formula, symmetry, case, method, remark, net spin moment of the cell [μB], largest spin moment on one atom [μB]
calcium tin oxide Ca2SnO4, Pbam, "molybdenum dopant on a calcium site, substitution level 1/8", TM, "doubtful: the moment doesn't fit the electron count, so bands are partly filled on this k-mesh", 2.674, 2.168